Computed values

We ran r2SCAN-D4/SMD//B3LYP-D4 with 12 explicit outer waters on the aqueous-phase deprotonation reaction C$_3$H$_4$NS⁺ → C$_3$H$_3$NS + H⁺ (ligand, in any protonation state: thiazole) (remark: the method's mean absolute error on like measurements is 2.0 log units) and found that its −log₁₀ K$_a$ (T = 25 °C) is 0.3.
We ran HSE06 on interstitial H next to interstitial O in diamond cubic Si [Fd-3m] (in its lowest form at each charge) and found that its hydrostatic strain-induced shift in formation energy for charge state q = +1 at ΔV/V = -1.5%, with E$_F$ at the valence band maximum is 156 meV, its hydrostatic strain-induced shift in formation energy for charge state q = +1 at ΔV/V = +1.5%, with E$_F$ at the valence band maximum is -155 meV, its E$_f$(ε) − E$_f$(0) for charge state q = +1 with E$_F$ at the VBM, biaxial strain ε = -2% in the (001) plane, most favorable orientation is 339 meV, its E$_f$(ε) − E$_f$(0) for charge state q = +1 with E$_F$ at the VBM, biaxial strain ε = +2% in the (001) plane, most favorable orientation is -107 meV, its formation enthalpy change of the defect in charge state +1 with uniaxial loading along [110] to -1% strain, preferred orientation, Fermi energy at the valence-band edge is 87 meV and its formation enthalpy change of the defect in charge state +1 with uniaxial loading along [110] to +1% strain, preferred orientation, Fermi energy at the valence-band edge is -65 meV.
When HfCl4 adsorbed on a full inhibitor layer of butanethiol (bound by BuSH → C4H9S* + H*; 0.7 per nm²) on dried amorphous SiO2, with strained, exposed Si and 1.4 free OH per nm² (1.45 nm² cell, gas at 10 Pa) is calculated with transition-state theory on rev-vdW-DF2//r2SCAN+rVV10 (remark: not checked against measurements; one patch of a glass that a learned potential made; the slab has a lower form; with estimated vibrations), the log10 of the equilibrium fractional coverage by the intact molecule at 250 °C, ignoring reactions is -5.8.
When cyclo[C(CH$_2$CH$_2$)CHCHCHCHCH]* → cyclo[C(CHCH$_2$)CHCHCHCHCH]* + H* on Ru(10-15) is calculated with rev-vdW-DF2, the C-H separation at the saddle point for the dissociating bond is 1.43 Å, the ν‡ (magnitude of the imaginary frequency, fixed slab) is 729 1/cm, the net Bader charge of the adsorbate at the transition state is -0.42 e and the ZPE correction to the forward barrier is -0.13 eV.
When an O atom (neighbours Zn at 1.92 Å (which has 3 O), Zn at 1.98 Å (4 O), In at 2.15 Å (6 O); 2.23 Å from the defect) at an O vacancy holding one H (charge -1; as H on metal; the missing O was bonded to 1 In and 3 Zn; nearest metals Zn at 1.5 Å, Zn at 1.7 Å, Zn at 1.8 Å, Zn at 2.6 Å and Zn at 2.9 Å) in amorphous indium zinc oxide with an atomic In:Zn ratio of 1:3 is calculated with LAK on r2SCAN geometries (remark: such values missed their lab check; a learned potential made the glass; metals trap two of the electrons, and in HSE06 such forms are almost never as stable as charge +1), the nuclear quadrupole coupling constant C_Q of ¹⁷O is 4.36 MHz and the EFG asymmetry parameter η is 0.72.
When a 2-atom Ni cluster on monolayer WS2 (unreacted with the surface) is calculated with PBEsol (remark: the same calculation in r2SCAN+rVV10 missed its lab check), the energy of the heaped or upright form less the flat-lying form is 2.23 eV.
When the reaction Ge2H6(g) + Cl* → GeH3* + GeH3Cl(g) (exchange with a surface group; the two bonds swap partners) at a surface Ge atom next to Ge on chlorine-passivated silicon (001) surface with 2×1 periodicity (2.36 nm² surface cell) is calculated with r2SCAN+rVV10 (remark: not checked against measurements; includes a rearrangement after desorption), the ΔE$_{des}$ of the gaseous product is -0.08 eV.
When O interstitial in amorphous In-Ga-Zn-O (In:Ga:Zn = 4:1:1) (site hosting a peroxo group at defect charge 0, each O bound to two In (2.10, 2.37 Å for one and 2.23, 2.28 Å for the other), Fermi level at the bottom of the conduction band, with respect to 1/2 O$_2$) is calculated with r2SCAN (remark: a learned potential made the glass; not checked against measurements, and a related check on crystals missed; a single hole may be bound too weakly; one site in one model; a lower form of another sort isn't counted), the ΔE$_f$ (charge -1) is -0.05 eV.
We ran rev-vdW-DF2//r2SCAN+rVV10 on the reaction HfCl4 → HfCl3* + Cl* at a full inhibitor layer of butylphosphonic acid (bound by BuPO3H2 → PC4H10O3* + ½ H2; 5.9 per nm²) on bare Mo(110) (1.54 nm² cell) (remark: not checked against measurements; a higher saddle may lie on the way; an inhibitor lifts off the surface, over an unknown barrier; includes a rearrangement of the surface; the inhibitors move aside, over an unknown barrier; the top may be a constrained point on the way into the layer) and found that its ΔE‡ relative to the separated reactants is 1.10 eV and its shift of the transition-state energy by the inhibitor, inhibited less uninhibited surface, each at its best site is 3.94 eV.
When the ligand transfer F* + HCOOH → HCOO* + HF, which hands HCOO to a top Hf atom (originally bonded to 5 F and 3 O) on F-covered monoclinic HfO$_2$(-111), 18.3 F atoms/nm² (1.31 nm² surface cell) is calculated with RPBE//r2SCAN+rVV10 (remark: not checked against measurements; the product has a lower form; the starting site has a lower form; the surface is metastable, as it has a lower form), the overall reaction energy, separated reactants to separated products is 1.29 eV and the energy change on desorption of the gaseous product is -0.09 eV.
When AlMeCl2 adsorbed on hydroxylated anatase TiO2(001), with 4.7 terminal OH per nm² (associative (non-dissociative) adsorption at 0.78 nm⁻²) is calculated with r2SCAN+rVV10 (remark: the real surface's reconstruction is left out), the net charge of the adsorbed species by Bader partitioning is 0.06 e and the E$_{vac}$(after adsorption) − E$_{vac}$(before adsorption) is 0.58 eV.
When the dissociation of adsorbed O$_2$ into 2 O adatoms on Ir(111) at an acetylacetonate coverage of 1.9 nm⁻² (1.61 nm² cell, acac: acetylacetonate) is calculated with rev-vdW-DF2 (remark: this method missed its lab check on clean surfaces' barriers; the barrier may be too high, as the path starts above the reactants' lowest state; any barrier to entering the layer is left out), the transition-state energy relative to the gas-phase reactant is -1.55 eV.
We ran r2SCAN on an In atom (bonded to 5 O; to 6 O without the defect; 2.26 Å from the defect) at an O vacancy (charge +2; the missing O was bonded to 3 In; nearest metals In at 2.3 Å, In at 2.4 Å, In at 2.5 Å, In at 2.8 Å and Ga at 3.7 Å) in amorphous indium gallium oxide with an atomic In:Ga ratio of 3:1 (remark: not checked against measurements; a learned potential made the glass; without the cell's charged background, about 0.2 eV higher per unit of positive charge; with the core hole its sign may differ) and found that its initial-state In 1s core-level shift (CLS) from the mean In binding energy in the defect-free film is 0.07 eV and its initial-state In 1s core-level binding energy shift relative to the same atom in the defect-free structure is 0.18 eV.
We ran PBEsol on rescaled r2SCAN geometries on the bound B–vacancy pair, with the vacancy on the N site, in TiN [No. 225] (B in 6-fold Ti coordination) (remark: not checked against measurements) and found that its ZPE-uncorrected E$_{bind}$(B_i–vacancy) with attraction taken as positive is 4.75 eV and its E$_b$(B–vacancy) for interstitial B (positive = bound, incl. r²SCAN ZPE) is 4.74 eV.
When the fluorine-on-oxygen substitutional defect in amorphous indium-gallium-zinc oxide (In:Ga:Zn molar ratio of 5:1:6) (O site, pre-defect bonds 1.90/1.93 Å to Zn and 2.09 Å to In, E$_F$ = E$_C$, vs. ½F$_2$ and ½O$_2$) is calculated with HISS (remark: a learned potential made the glass; not checked against measurements; one site in one model; includes a lasting rearrangement of the glass), the ΔE$_f$ (charge +1) is -1.20 eV.
We ran rev-vdW-DF2 on Hf(HI)(NH)I on the mixed hafnium/nitrogen-terminated HfN (100) surface (remark: the program warned about an electronic state; some starts fell apart, so it may be short-lived) and found that its shortest interfacial Hf–N bond, adsorbate Hf to surface N is 2.13 Å, its shortest hafnium-hafnium bond from adsorbate to surface is 3.07 Å, its shortest interfacial I–Hf bond, adsorbate I to surface Hf is 3.09 Å, its shortest interfacial N–Hf bond, adsorbate N to surface Hf is 2.10 Å, its maximum Hf–I bond distance in the adsorbate is 2.87 Å and its I–H bond length in the adsorbate is 1.89 Å.
When the gas-phase reaction SiMe4 → SiMe3 + Me is calculated with r2SCAN-D4//PBE0-D3(BJ), the BDE_298 is 356.8 kJ mol⁻¹.
When interstitial O in wurtzite AlN [P63mc] (charge -2) is calculated with r2SCAN, the ⟨q$_{Bader}$⟩ over 3 Al atoms at 1.8 Å from the defect centre is 2.42 e, the ⟨q$_{Bader}$⟩ over 3 N atoms at 2.3 Å from the defect centre is -2.37 e, the ⟨q$_{Bader}$⟩ over 3 N atoms at 2.4 Å from the defect centre is -2.38 e, the ⟨q$_{Bader}$⟩ over 2 Al atoms at 2.4 Å from the defect centre is 2.40 e, the Bader charge of one Al atom 2.5 Å from the defect center is 2.40 e and the ⟨q$_{Bader}$⟩ over 3 Al atoms at 3.7 Å from the defect centre is 2.40 e.
When the Pb$_{Zn}$ defect in ZnInGaO$_4$ [No. 160] is calculated with HSE06 (remark: a further charge may be stable), the maximum stable charge state is 2 e and the lowest stable net charge is 0.00 e.
We ran transition-state theory on r2SCAN+rVV10 on the reaction [C4H9S]* + Ru(tmm)(CO)3 → [C4H9S]Ru(tmm)(CO)2* + CO (Ru(tmm)(CO)3 = tricarbonyl(trimethylenemethane)ruthenium) at a full inhibitor layer of butanethiol (bound by BuSH + OH* → C4H9S* + H2O; 3.8 per nm²) on OH-terminated disordered RuO$_2$ layer on Ru(0001) at 3.8 OH/nm², modelling native ruthenium oxide (1.57 nm² supercell, gas pressure 10 Pa) (remark: not checked against measurements; one patch of a glass that a learned potential made; with estimated vibrations) and found that its Arrhenius activation energy at 250 °C, relative to the adsorbed state is 1.92 eV, its log₁₀ of the Arrhenius prefactor for the surface reaction starting from the adsorbed state, in s⁻¹, at 250 °C is 12.4, its log10 of the surface reaction rate constant relative to the adsorbed state, k in s⁻¹, T = 250 °C is -6.1, its log10 of the reverse rate constant in s⁻¹ at 250 °C is 12.1 and its log10 of the fraction of impinging molecules that react at 250 °C is -18.6.
We ran r2SCAN on an O atom (bonded to 3 In; 3.57 Å from the defect) at interstitial H (charge -1; as a hydroxyl; nearest metals In at 2.4 Å, In at 2.5 Å, In at 2.6 Å, In at 2.9 Å and In at 3.1 Å) in amorphous InGaZnO_x (In/Ga/Zn molar ratio 10/1/1) (remark: not checked against measurements; a learned potential made the glass; it may ionize in a larger cell; metals trap two of the electrons, and in HSE06 such forms are almost never as stable as charge +1; without the cell's charged background, about 0.2 eV higher per unit of positive charge; with the core hole its sign may differ) and found that its initial-state O 1s core-level shift (CLS) from the mean O binding energy in the defect-free film is -0.32 eV and its initial-state O 1s core-level binding energy shift relative to the same atom in the defect-free structure is 0.12 eV.
We ran HSE06 on r2SCAN geometries on a Ga atom (bonded to 5 O; 2.89 Å from the defect) at interstitial H (charge -1; as a hydroxyl; nearest metals Ga at 2.4 Å, Ga at 2.6 Å, Ga at 2.7 Å, Ga at 2.8 Å and Ga at 2.9 Å) in amorphous Ga$_2$O$_3$ (remark: such values missed their lab check; a learned potential made the glass; metals trap two of the electrons, and in HSE06 such forms are almost never as stable as charge +1; includes a lasting rearrangement of the glass) and found that its C_Q (e²qQ/h) of ⁷¹Ga is 13.9 MHz.
When interstitial Pd (Pd$_{i}$) diffusion in sapphire (Al$_2$O$_3$) (path: the lowest for long-range travel within one plane, charge 0) is calculated with r2SCAN (remark: not checked against measurements), the activation barrier for hopping is 1.60 eV, the activation volume for migration (positive when the barrier increases with pressure) is 4.5 Å³, the biaxial strain sensitivity of the activation energy for migration, (001) plane, tension positive is -8 meV/%, the lowest (signed) strain coefficient of the migration energy among orientations, under uniaxial tension along [100] is -65 meV/% and the maximum strain derivative of the migration barrier over orientations, uniaxial stress along [100] (tensile strain positive) is 36 meV/%.
When a Ga atom (bonded to 4 O; to 5 O without the defect; 2.34 Å from the defect) at an O vacancy holding two H (charge +2; as one H on metal and a hydroxyl; the missing O was bonded to 1 In and 2 Ga; nearest metals Ga at 1.6 Å, In at 2.1 Å, Ga at 2.7 Å, Ga at 3.0 Å and In at 3.2 Å) in amorphous In-Ga oxide (In:Ga = 1:1) is calculated with LAK on r2SCAN geometries (remark: such values missed their lab check; a learned potential made the glass), the C_Q (e²qQ/h) of ⁷¹Ga is 21.1 MHz.